Calculated properties

- Ba<sub>2</sub>Gd(CO<sub>3</sub>)<sub>2</sub>F<sub>3</sub> (Pbcn, #60): r2SCAN magnetisation 0.41 T
- AgAu<sub>2</sub>Al<sub>2</sub> (P-1, #2): r2SCAN field gradient Vzz (Ag) 4.84 ×10²¹ V/m², field gradient's asymmetry (Ag) 0.56
- C<sub>4</sub>H<sub>8</sub>CuN<sub>4</sub>O<sub>8</sub> (C2/c, #15): r²SCAN+rVV10 hole mass (along c) 4.0 m_e
- SrAgCrTe<sub>3</sub> (P2<sub>1</sub>/m, #11): r²SCAN+rVV10 electron density of states mass 1.2 m_e, effective density of conduction states at 300 K 3.5e+19 per cm³, distance to the next conduction band of its spin 0.18 eV, hole mass 0.42 m_e, hole density of states mass 0.65 m_e, effective density of valence states at 300 K 1.3e+19 per cm³
- Bi14MoO24 (I4/m): r²SCAN shifted to the HSE06 gap with spin–orbit coupling refractive index at 589 nm (across c) 2.54, refractive index at 589 nm (along c) 2.29
- CsAgScCl6 (C2): r²SCAN+rVV10 other spins edge below the valence band top 0.33 eV, other spins edge above the conduction band bottom 3.12 eV
- Cs<sub>3</sub>Zn<sub>2</sub>CoF<sub>9</sub> (R-3m, #166): HSE06 sizes of the largest moments within atomic spheres (Co) 2.64 μB
- RbIn<sub>2</sub>NpBr<sub>6</sub> (R3, #146): r²SCAN+U energy above hull 50 meV/atom, density 4.18 g/cm³
- Li<sub>2</sub>PuO<sub>4</sub> (Pnma, #62): r²SCAN+U net magnetic moment 0.29 μB per atom
- Na<sub>4</sub>Pd<sub>3</sub>PaO<sub>8</sub> (C2/m, #12): r2SCAN nearest neighbours (Pd–O) 1.98 Å, nearest neighbours (Pa–O) 2.13 Å, nearest neighbours (Na–O) 2.33 Å
- MgZr<sub>5</sub> (P4/mmm, #123): r2SCAN (remark: metallic, and in good metals electrons carry most of the heat) bulk over shear modulus 2.07, longitudinal sound speed 4.61 km/s, transverse sound speed 2.50 km/s, mean sound speed 2.79 km/s, Debye temperature 291 K, minimum lattice thermal conductivity 0.66 W/(m K)
- La<sub>5</sub>Pd<sub>2</sub>Ge (I4/mcm, #140): r2SCAN volume 28.2 Å³ per atom
- LaSc3 (Imm2): r2SCAN width of hyperbolic range 0.00 eV, mean interband ε2 from 800 to 2500 nm 49
- Na<sub>3</sub>Cr<sub>3</sub>GeSe<sub>8</sub> (R-3m, #166): r2SCAN nearest neighbours (Cr–Se) 2.55 Å, nearest neighbours (Ge–Se) 2.57 Å, nearest neighbours (Na–Se) 2.97 Å
- Pd<sub>9</sub>Al<sub>2</sub>Sb (P4/mmm, #123): r2SCAN absorption of a small sphere in water (400 to 700 nm) 12 μm²/μm³, absorption of a small sphere in water (700 to 1350 nm) 3.4 μm²/μm³
- K2Cd2Te2S (C2/m): r²SCAN+rVV10 formation energy -0.95 eV per atom
- LiBiMgF<sub>6</sub> (P-31c, #163): r2SCAN electron mass (in the ab plane) 1.3 m_e, electron mass (along c) 1.2 m_e
- NaZn3(H2AsO4)(AsO4)2 (C2/c): r2SCAN field gradient Vzz (Na) 1.93 ×10²¹ V/m², field gradient's asymmetry (Na) 0.25, quadrupole coupling size (Na) 4.85 MHz, highest NQR line (Na) 2.45 MHz, field gradient Vzz (H) 1.17 ×10²¹ V/m², field gradient's asymmetry (H) 0.38
- BaMg<sub>3</sub>Ag<sub>2</sub> (P6/mmm, #191): r2SCAN mean Bader basin volume (Ba) 29.8 Å³, mean Bader basin volume (Mg) 12.7 Å³, mean Bader basin volume (Ag) 42.7 Å³
- GdAg<sub>2</sub>FeO<sub>4</sub> (P-3m1, #164): HSE06 calculated band gap 2.39 eV
- Sr<sub>3</sub>PdZn<sub>3</sub> (C2/m, #12): r2SCAN mean Bader basin volume (Sr) 22.9 Å³, mean Bader basin volume (Pd) 29.4 Å³, mean Bader basin volume (Zn) 31.5 Å³
- K<sub>3</sub>Pm<sub>2</sub>AcSe<sub>6</sub> (C2/m, #12): r²SCAN+rVV10 formation energy -2.05 eV per atom
- V<sub>5</sub>As<sub>4</sub> (I4/m, #87): r2SCAN shear modulus 66.2 GPa, Young's modulus 160 GPa, Poisson ratio 0.21, density 6.59 g/cm³, hydrostatic bulk modulus 91.4 GPa, universal anisotropy index 1.1
- NbMnNiIr (Pmmm, #47): r2SCAN states at the Fermi level 0.60 per eV per atom
- Sc<sub>6</sub>Fe<sub>2</sub>In (Immm, #71): r2SCAN mean Bader basin volume (Sc) 15.3 Å³, mean Bader basin volume (Fe) 28.2 Å³, mean Bader basin volume (In) 40.9 Å³
- CsLiNpO<sub>3</sub> (Cmcm, #63): HSE06 calculated least direct gap 2.93 eV
- Ba<sub>2</sub>Au<sub>6</sub>GeSb (C2/m, #12): r2SCAN states at Fermi level with spin-orbit coupling 0.36 per eV per atom
- LaAu<sub>2</sub>O<sub>4</sub> (C2/c, #15): r2SCAN formation energy -1.48 eV per atom
- Ba<sub>3</sub>As<sub>2</sub> (I-42d, #122): r²SCAN+rVV10 shifted to the HSE06 gap refractive index at 589 nm (across c) 3.61, refractive index at 589 nm (along c) 3.64
- CaPt<sub>2</sub>Ge (Cmcm, #63): r2SCAN unscreened plasma energy of free electrons 4.55 eV, least unscreened plasma energy over polarisations 2.71 eV, lowest plasmon 13.40 eV, plasmonic quality −ε1/ε2 at 633 nm 0.15, sunlight absorbed by an opaque piece 43 %, daylight through a 10 nm film 27 %
- CsAgPuSe<sub>3</sub> (Cmcm, #63): r²SCAN+rVV10 volume 29.9 Å³ per atom
- Co2FeRhSe6 (R3): r2SCAN calculated band gap 0.00 eV